Computed values

With DFT (r2SCAN), we obtain for the Cu₂FeSiSe₄(101) surface (space group I-42m, no. 121) (terminated by half a layer of Fe over Se) an outward relaxation of surface Fe atoms relative to the slab center of -2.29 Å.
With DFT (r2SCAN), we obtain for the (110) surface of Sr (space group Fm-3m) (ending in half a plane of Sr over Sr) a work function of 2.63 eV. When Sr (Fm-3m) is measured, the work function is 2.74 eV (mean of literature values, surface cleanliness less certain).